Simulation summary

NbOCl3·H2O [P21/m], window: 600 1400 by DFT (r2SCAN) => strongest Raman line between 600 and 1400 cm⁻¹ 698 cm⁻¹, scattering efficiency of the strongest Raman line between 600 and 1400 cm⁻¹ 1862.2 10⁻⁹ per cm and steradian, scattering efficiency of all the Raman lines between 600 and 1400 cm⁻¹, longitudinal ones aside 1864.7 10⁻⁹ per cm and steradian, share of the strongest Raman line between 600 and 1400 cm⁻¹ in the spectrum's area 57 %, highest vibration at Γ, without the longitudinal shift 3634 cm⁻¹